Simulation summary

According to r2SCAN+SOC, the (111) surface of Sc2Ir6B (Fm-3m) (18.4 Å film) has a density of states within about 0.2 eV of the Fermi level of 0.666 states/eV per atom.
At the HSE06 level, a WTiC2(10-10) slab (P31m) (14.8 Å film) shows a density of states within about 0.2 eV of the Fermi level of 0.261 states/eV per atom.
According to HSE06, a (100)-oriented film of Y2Pd2In (about 8 Å thick, with Pt for the outermost Pd) has a density of states within about 0.2 eV of the Fermi level of 0.551 states/eV per atom.
At the HSE06 level, a Ti2Pt2In(100) slab (P4/mbm) (7.4 Å film) shows a density of states within about 0.2 eV of the Fermi level of 0.505 states/eV per atom.
According to BEEF-vdW, a Ti2ZnAl3(10-10) slab (P63/mmc) (8.9 Å film) has a density of states within about 0.2 eV of the Fermi level of 0.916 states/eV per atom.
At the OFR2 level, an AgZnGa(11-20) slab (P3m1) (8.8 Å film) shows a density of states within about 0.2 eV of the Fermi level of 0.304 states/eV per atom.
According to PBEsol, LaIrGa3 (I4mm) has a density of states within about 0.2 eV of the Fermi level of 0.581 states/eV per atom.
At the r2SCAN level, post-perovskite CaIrO3 (remark: doubtful) shows a density of states within about 0.2 eV of the Fermi level of 0.298 states/eV per atom and a largest spin moment on one atom of 0.602 μB.